Computed values

| Compound | Space group | Case | Theory | Remark | Result |
|---|---|---|---|---|---|
| MgZnO2 | Fd-3m | - | MACE-MPA-0 (machine-learned potential) | - | cell volume per atom 9.9 Å³/atom |
| YAlO3 | R32 | biaxial ε∥ = +1%, (0001) plane | DFT (r2SCAN) | - | relative change in the (0001) interplanar spacing -1.016 % |
| FeIr2Ni | P4/mmm | - | DFT (PBE) | not the ground state | density 16.11 g/cm3; average nearest-neighbour interatomic distance 2.601 angstrom; a-axis lattice constant 2.676 angstrom; unit-cell parameter c 7.181 angstrom; Ir-site bond length averaged over the 12 nearest neighbours 2.631 angstrom |
| Ni3AgAl4 | Cmmm | biaxial ε∥ = -1.5%, (001) plane | DFT (PBEsol) | - | density of states within about 0.2 eV of the Fermi energy 0.332 states/eV per atom; mean in-plane stress σ∥ (positive = tensile) -1.963 GPa |
| ScB3N4 | Pmm2 | - | PET-MAD-S 1.6 (machine-learned potential) | doubtful: it includes the strain energy of another functional's geometry | E_form -0.58 eV atom⁻¹ |
| CuAu-I ordered InGaAs2 | - | - | vdW-DF2 | - | bulk modulus B 39 GPa |
| SnPbS2 | P4/mmm | shear strain of +4.5% between the [110] and [001] directions | DFT (PBEsol) | - | lowest Γ-point phonon frequency excluding acoustic modes (imaginary reported as negative) -89.05 cm^-1 |
| SrTiSi2 | Pmc2_1 | P = 4 GPa | DFT (PBEsol) | - | calculated E_gap 0.00 eV |